Simulation summary

formula; symmetry; system; theory; calculated band-gap energy [eV]
orthorhombic Ga2Zn2Au7; Imm2; (0 1 0) surface, 12.4 Å thick layer; HISS; 0.00